Crystal	System	Method	Surface energy [J/m²]	experimental value
hexagonal close-packed Tl	(10-10) surface plane, terminated by Tl over Tl	DFT (r2SCAN)	0.34	Tl (phase not stated): mean surface energy = 0.562 J/m² (545 K, in vacuum or argon)